First-principles data

monoclinic Ga<sub>2</sub>O<sub>3</sub>, Rh atom occupying a Ga lattice site (RhGa), Ga site surrounded by 6 O atoms averaging 2.00 Å away, m<sub>tot</sub>(q = +1) = 1 μB, m<sub>tot</sub>(q = 0) = 0 μB by DD-r2SCAN (remark: such values missed their lab check) => full width at half maximum of the emission band at 0 K for electron capture at charge +1 0.54 eV
indium zinc oxide (amorphous, 1 In per 1 Zn), O atom (bonded to 2 In and 2 Zn; 2.93 Å from the defect) at interstitial H (charge -1; as a hydroxyl; nearest metals Zn at 2.5 Å, Zn at 2.7 Å, In at 2.8 Å, In at 2.8 Å and In at 3.0 Å) by DFT (r2SCAN) (remark: not checked against measurements; a learned potential made the glass; it may ionize in a larger cell; metals trap two of the electrons, and in HSE06 such forms are almost never as stable as charge +1; without the cell's charged background, about 0.2 eV higher per unit of positive charge; with the core hole its sign may differ) => initial-state O 1s core-level binding energy shift relative to the O average in the defect-free film -0.28 eV, initial-state O 1s core-level binding energy shift relative to the same atom in the defect-free structure -0.27 eV
AlN, Li–C defect pair (LiAl–CN), q = -2, S = 1/2, approximately C_3v symmetry by hybrid DFT (HSE06) => net spin magnetization summed over all Al sites 0.07 electrons, net spin magnetization summed over all C sites 0.69 electrons, net spin magnetization summed over all Li sites 0.08 electrons, net spin magnetization summed over all N sites 0.16 electrons
aqueous cleavage of the Ga-O bond of Ga(OH)2(H2O)-OZn(OH)(H2O)2 (a cluster model of an oxide of In, Ga, Zn or Sn, such as IGZO or ITO) by OH⁻, extra explicit H2O: 3, etchant: 1 mol/L, reaction type: hydrolysis by ωB97M-V/SMD//B3LYP-D4 (remark: this method missed its lab check; the metal has fewer neighbors than in many solids, so may react far more easily than its film; the metal may hold too few waters; ωB97M-V's barriers on metals are below measured ones; forms with a further bridge, which can be much lower, were left out) => gas-phase electronic energy component of the Gibbs free energy of activation at 25 °C 38.9 kJ/mol, contribution of implicit solvation to the free energy of activation at 25 °C -9.2 kJ/mol, zero-point energy contribution to the Gibbs free energy of activation at 25 °C -4.3 kJ/mol, thermal enthalpy contribution to the Gibbs free energy of activation at 25 °C -1.0 kJ/mol, contribution of the entropy of activation to ΔG‡ at 25 °C (−TΔS‡) 2.7 kJ/mol
single In adatom at a close-packed step of fcc Co(100) by transition-state theory on r2SCAN+rVV10 with RPBE's prefactor (remark: this method missed its lab check on barriers; the program warned about an electronic state; the prefactor is assumed, and may be tenfold off) => exchange rate per path for step descent at 25 °C 0.22 s⁻¹, exchange rate per path for step descent at 100 °C 87 s⁻¹, exchange rate per path for step descent at 250 °C 80000 s⁻¹, exchange rate per path for step descent at 400 °C 3.5e+06 s⁻¹
monoclinic HfO2(010) between Mo(110) electrodes with 5.6 more O per nm², O atom (bonded to 1 Hf at 1.97 Å and 2 Mo at 2.00 to 2.08 Å; 4.1 Å from the defect's centre; 1.2 Å outside the electrode's outer plane) at Al on Hf's site (3.3 Å into the monoclinic HfO2(010) from the electrode's outer plane) in a stack by LAK ΔSCF on r2SCAN geometries (remark: atoms' shifts narrowly missed their lab check; one small model of the interface; atoms move off their sites) => change in the same atom's O 1s binding energy on introducing the defect 0.40 eV
α-cristobalite SiO<sub>2</sub>(101) slab bearing 4.9 single silanols (≡Si-OH) per square nanometer of surface, band of the C-C stretch of CH3 bonded to C (mixed with the symmetric N-C stretch of CH2 bonded to C and N; rock of CH3 bonded to C; the higher in wavenumber of 2 such; 5 modes per cell) at the reacting site after the step O-H* + Hf(NEt2)4 → O-Hf(NEt2)3* + HNEt2, 1.6 nm² per periodic cell by DFT-PBEsol (remark: the product may have lower forms) => average length of the stretching bonds 1.521 Å
AlH3(N(CH3)3) adsorbed on Rh(111) precovered with 1.9 acac per nm², 1.57 nm² cell, acac: acetylacetonate by optB88-vdW//rev-vdW-DF2 (remark: the same calculation in rev-vdW-DF2 missed its lab check on clean surfaces; it may split as it lands) => adsorption energy, with more negative values meaning stronger binding -3.60 eV
otherwise uncovered germanium (001) surface with 2×1 periodicity, reaction Br* + H* → HBr(g) (recombinative desorption) at facing atoms of two dimer rows (Ge-Br and Ge-H), in-plane supercell area 2.56 nm² by RPBE//r2SCAN+rVV10 (remark: r2SCAN+rVV10 missed its lab check on barriers; no saddle was found) => activation energy E<sub>a</sub> 1.15 eV
Zr [P6<sub>3</sub>/mmc, #194], substitutional Au dopant (AuZr) by RPBE on r2SCAN geometries (remark: not checked against measurements) => heat of solution of Au from bulk gold -0.72 eV
gallium interstitial near the heterointerface of an amorphous HfO<sub>2</sub> film on amorphous InGaZn<sub>4</sub>O<sub>7</sub>, 6.8 Å into the amorphous InGaZn4O7 from interface 1, bonded to 5 O at charge +3, Fermi level at the VBM of amorphous InGaZn4O7, against α-Ga by hybrid DFT (HSE06) (remark: one site in one model; includes a wider rearrangement of the stack; the defect moves or rebonds away from this site; not converged with the cell's size; a hybrid's energy for a metal is a doubtful reference; not checked against measurements) => ΔE<sub>f</sub>, charge state +3 -7.88 eV
the reaction NH3* + F* → NH2* + HF* on Si-terminated Mo5Si3(110) by rev-vdW-DF2 => transition-state N–H bond length for the bond being broken 1.41 Å, TS H···F distance (bond formation) 1.12 Å, imaginary frequency of the transition state (magnitude, rigid slab) 552 cm-1, net Bader charge on the adsorbate in the activated complex -0.63 e, ZPE correction to the forward barrier -0.14 eV
hydrogen interstitial defect in a-Ga-Zn-O, Ga/Zn = 1/2, N = 156 atoms, sample 6 by r2SCAN + transition-state theory (remark: a learned potential made the glass; the activation energy is too high, to judge by measurements) => diffusion activation energy of the defect (charge state +1, 100–400 °C) 0.95 eV, common logarithm of the pre-exponential diffusion constant D₀ in cm² s⁻¹, charge state +1, 100 to 400 °C -1.5
H-terminated Si(110) (one H per surface Si atom), etch step (*Si)(*SiH)2Si• + CCl4(g) → (*Si)(*SiH)2SiCl + CCl3(g) (the dangling bond taking Cl from CCl4), A<sub>cell</sub> = 1.25 nm² by HSE06-D3(BJ)//r2SCAN+rVV10 with a ωB97M-V cluster correction (remark: r2SCAN+rVV10 missed its lab check on barriers; no saddle was found; semilocal DFT tends to lower or remove radicals' barriers; the barrier from the intact adsorbed state is unknown) => effective activation energy E<sub>a</sub>,eff (largest rise from any state to any subsequent state, desorption included) 0.33 eV
monoclinic ZrO<sub>2</sub> [P2<sub>1</sub>/c, #14], Si–Ge defect pair (SiZr–GeZr), charge +1, C1 symmetry, local vibrational mode: the highest of 3, mainly a stretch of O-Si by HSE06 at r2SCAN's lattice (remark: its lab check passed, but had no case like this) => harmonic vibrational frequency 953 cm-1
Nb interstitial in hydrogenated amorphous silicon nitride (a-SiN:H, 20 at.% H), ground-state site in each structural model, averaged over models by PBEsol on r2SCAN geometries (remark: not checked against measurements; the glass is a bond-switching model) => trap level E<sub>t</sub> − E<sub>v</sub> (2+/+) 0.68 eV, trap level E<sub>t</sub> − E<sub>v</sub> (+/0) 1.82 eV